orthorhombic Sr7Ge3N2 (Cmmm, orthorhombic) by r²SCAN => E_form -0.7 eV atom⁻¹
tetragonal MnNi14Ge (P4/mmm, tetragonal) by r²SCAN => E_form -0.1 eV atom⁻¹
BiB3S6 (P1) by r²SCAN => E_form -0.4 eV atom⁻¹
Rb2Ge2O3 (I213) by r²SCAN => E_form -1.6 eV atom⁻¹